Computed values

Formula  System  Method  Remark  Result
amorphous Ga-Zn mixed oxide with a molar Ga-to-Zn ratio of 1:5  Zn atom (bonded to 4 O at 1.96 to 2.01 Å), defect-free, quenched sample 3  LAK on r2SCAN geometries  such values missed their lab check; a learned potential made the glass; the sign means little, as η is near 1  quadrupole coupling C_Q of ⁶⁷Zn 7.8 MHz
amorphous Ga-Zn mixed oxide with a molar Ga-to-Zn ratio of 1:2  Zn atom (with a share of the trapped electrons; neighbours O at 1.94, 2.04 and 2.19 Å; nearest metal Ga at 2.47 Å; 3.65 Å from the defect) at interstitial H (charge -1; as a hydroxyl; nearest metals Zn at 2.5 Å, Ga at 2.5 Å, Zn at 2.6 Å, Zn at 2.7 Å and Zn at 3.0 Å)  HSE06 on r2SCAN geometries  such values missed their lab check; a learned potential made the glass; metals trap two of the electrons, and in HSE06 such forms are almost never as stable as charge +1; includes a lasting rearrangement of the glass  quadrupole coupling C_Q of ⁶⁷Zn -26.6 MHz; field-gradient asymmetry η 0.56
amorphous In-Zn mixed oxide with a molar In-to-Zn ratio of 1:5  Zn atom (bonded to 5 O; to 4 O without the defect; 3.31 Å from the defect) at interstitial H (charge -1; as a hydroxyl; nearest metals Zn at 2.5 Å, Zn at 2.6 Å, Zn at 2.6 Å, Zn at 2.7 Å and In at 2.7 Å)  LAK on r2SCAN geometries  such values missed their lab check; a learned potential made the glass; it may ionize in a larger cell; metals trap two of the electrons, and in HSE06 such forms are almost never as stable as charge +1; includes a lasting rearrangement of the glass  quadrupole coupling C_Q of ⁶⁷Zn -18.5 MHz
In-Ga-Zn oxide (amorphous, 2:1:3 metal atomic ratio)  Zn atom (bonded to 4 O; 3.68 Å from the defect) at an O vacancy (charge 0; the missing O was bonded to 2 In, 1 Ga and 1 Zn; nearest metals In at 1.7 Å, Zn at 1.9 Å, Ga at 2.1 Å, In at 2.7 Å and Zn at 3.7 Å)  HSE06 on r2SCAN geometries  such values missed their lab check; a learned potential made the glass  quadrupole coupling C_Q of ⁶⁷Zn 24.4 MHz
amorphous In-Zn mixed oxide with a molar In-to-Zn ratio of 1:3  Zn atom (bonded to 5 O at 1.93 to 2.22 Å), defect-free, quenched sample 5  r2SCAN with semicore states  such values missed their lab check; a learned potential made the glass  quadrupole coupling C_Q of ⁶⁷Zn 17.1 MHz
amorphous In-Zn mixed oxide with a molar In-to-Zn ratio of 1:2  Zn atom (bonded to 4 O; 2.51 Å from the defect) at interstitial H (charge -1; as a hydroxyl; nearest metals Zn at 2.3 Å, In at 2.4 Å, Zn at 2.5 Å, Zn at 2.6 Å and In at 3.1 Å)  DFT (r2SCAN)  such values missed their lab check; a learned potential made the glass; it may ionize in a larger cell; metals trap two of the electrons, and in HSE06 such forms are almost never as stable as charge +1; includes a lasting rearrangement of the glass  quadrupole coupling C_Q of ⁶⁷Zn 14.2 MHz; field-gradient asymmetry η 0.82
In-Ga-Zn oxide (amorphous, 1:3:6 metal atomic ratio)  Zn atom (bonded to 5 O at 1.99 to 2.40 Å), defect-free, quenched sample 8  LAK on r2SCAN geometries  such values missed their lab check; a learned potential made the glass  quadrupole coupling C_Q of ⁶⁷Zn 9.8 MHz
amorphous In-Zn mixed oxide with a molar In-to-Zn ratio of 1:1  Zn atom (bonded to 4 O at 1.93 to 2.08 Å), defect-free, quenched sample 7  r2SCAN with semicore states  such values missed their lab check; a learned potential made the glass  quadrupole coupling C_Q of ⁶⁷Zn 22.1 MHz
amorphous Ga-Zn oxide (Ga:Zn = 2:1)  Zn atom (bonded to 4 O; 3.72 Å from the defect) at interstitial H (charge +1; as a hydroxyl; nearest metals Ga at 2.3 Å, Ga at 2.4 Å, Ga at 2.6 Å, Zn at 2.6 Å and Zn at 3.0 Å)  DFT (r2SCAN)  such values missed their lab check; a learned potential made the glass  quadrupole coupling C_Q of ⁶⁷Zn 24.6 MHz; field-gradient asymmetry η 0.66
amorphous Ga-Zn mixed oxide with a molar Ga-to-Zn ratio of 1:1  Zn atom (bonded to 4 O; 2.88 Å from the defect) at an O vacancy holding one H (charge +1; as H on metal; the missing O was bonded to 1 Ga and 2 Zn; nearest metals Ga at 1.7 Å, Zn at 2.0 Å, Zn at 2.2 Å, Zn at 2.9 Å and Zn at 3.8 Å)  DFT (r2SCAN)  such values missed their lab check; a learned potential made the glass  quadrupole coupling C_Q of ⁶⁷Zn 28.0 MHz; field-gradient asymmetry η 0.50
In-Ga-Zn oxide (amorphous, 1:1:4 metal atomic ratio)  Zn atom (bonded to 4 O; 3.33 Å from the defect) at an O vacancy (charge +2; the missing O was bonded to 2 In and 2 Zn; nearest metals Zn at 2.2 Å, Zn at 2.2 Å, Ga at 2.7 Å, In at 2.8 Å and In at 2.9 Å)  LAK on r2SCAN geometries  such values missed their lab check; a learned potential made the glass  quadrupole coupling C_Q of ⁶⁷Zn 25.6 MHz